Calculated properties

With r2SCAN+rVV10, we obtain for the reaction Si-C + HF → Si-F + H-C of one molecule with one Si-C bond in a-SiCN:H with 21 at.% H (modeled as Si₄₆N₃₂C₂₆H₂₈) (molecule in place ahead of cleavage of one typical 1.91 Å bond, between the attacked Si center with 2 N and 2 C ligands and a leaving C connected to 1 H and 3 Si at 97, 112 and 127 degrees to that bond) (remark: the glass is a bond-switching model) a distance from the attacked Si to the leaving C of 1.90 Å, a distance from the attacked Si to the molecule's F of 3.88 Å, a distance from the molecule's F to the transferred H of 0.99 Å and a distance from the leaving C to the transferred H of 3.54 Å.
Calculations on the reaction Si-CH3 + H2S → Si-SH + CH4 of one molecule with one Si-CH3 bond in OSG network (SiCOH) of composition Si₂₇C₁₈O₄₅H₅₄ with 1.5 silicon atoms per CH3 group (molecule in place before attack on Si with 3 O and 1 C ligands, at one bond of length 1.84 Å selected for a low TS, leaving C attached to 3 H and 1 Si at 109°, 112° and 112° relative to the bond) with r2SCAN+rVV10 (remark: the glass is a bond-switching model) yield a distance from the attacked Si to the leaving C of 1.84 Å, a distance from the attacked Si to the molecule's S of 4.45 Å, a distance from the molecule's S to the transferred H of 1.34 Å and a distance from the leaving C to the transferred H of 4.48 Å.
Calculations on the reaction Si-C + H2S → Si-SH + H-C of one molecule with one Si-C bond in a-SiCN:H with 39 at.% H (modeled as Si₃₆N₂₂C₂₈H₅₄) (post-reaction structure, single representative site, starting from Si-C length 1.9 Å, attacked Si coordination 1 N + 3 C, leaving C coordination 1 H + 3 Si, angles at C of 104, 110 and 121 deg to the bond) with r2SCAN+rVV10 (remark: the glass is a bond-switching model) yield a distance from the attacked Si to the leaving C of 2.75 Å, a distance from the attacked Si to the molecule's S of 2.20 Å, a distance from the molecule's S to the transferred H of 2.87 Å and a distance from the leaving C to the transferred H of 1.11 Å.